DFT results

Compound	Case	Method	Remark	Result
amorphous InGaZnO$_{4}$ capped with amorphous Al$_{2}$O$_{3}$	added F atom (bonded to 1 Ga at 2.04 Å, 1 Zn at 2.19 Å and 1 In at 2.32 Å; 6.3 Å into the amorphous InGaZnO4 from the interface) at an O vacancy with added F (charge +1; 6.3 Å into the amorphous InGaZnO4 from the interface) in a stack	HSE06 ΔSCF	atoms' shifts narrowly missed their lab check; one small model of the interface	F 1s photoelectron binding energy E$_{b}$ (from the a-InGaZnO$_{4}$ valence-band top, scale anchored to one experimental line) 682.66 eV
amorphous HfO$_{2}$ surface at a coverage of 6.7 OH per nm²	F atom (in CHF2; bonded to C, and to Hf of the surface) of reacted CF2 (turned into CHF2 (with H from the slab, on Hf and O)), adsorption density 0.84 nm⁻²	PBEsol ΔSCF on r2SCAN+rVV10 geometries	its lab check passed, but had no case like this; one small patch, and a learned potential made the glass; other products may be lower	E$_{B}$(F 1s) (adsorbate-free surface E$_{vac}$ = 0, calibrated to one experimental line) 690.85 eV